| formula | space group | functional | calculated electronic band gap [eV] |
|---|---|---|---|
| IrCu | I41/amd | rev-vdW-DF2 | 0.00 |